Task: estimate the HSE06 hybrid DFT result for Li on Ga's site next to Ti on Ga's site in β-Ga2O3 (C2/m) (charge +2, spin 3/2, on the Ga site with 4 O at a mean 1.84 Å and the Ga site with 6 O at a mean 2.00 Å, about Cs symmetry, nucleus: Ga with 6 O at 1.93 to 2.05 Å, 2.03 Å from the atom with the most spin, mean of 2 alike) (remark: the ground state is unsure; the isotropic part lacks core polarization).
Answer: principal ⁶⁹Ga hyperfine value (smallest in size) -20.5 MHz, principal ⁶⁹Ga hyperfine value (middle in size) -20.8 MHz and principal ⁶⁹Ga hyperfine value (largest in size) -21.4 MHz

Q: What does HSE06 hybrid DFT give for a Be–Be defect pair (Be_Ga–Be_Ga) in wurtzite gallium nitride (charge -1, spin 1/2, about Cs symmetry, nucleus: Ga with 4 N at 1.93 to 1.98 Å, 2.88 Å from the atom with the most spin) (remark: the isotropic part lacks core polarization)?
A: The principal ⁶⁹Ga hyperfine value (smallest in size) is -7.25 MHz, the principal ⁶⁹Ga hyperfine value (middle in size) is -7.97 MHz and the principal ⁶⁹Ga hyperfine value (largest in size) is -8.12 MHz.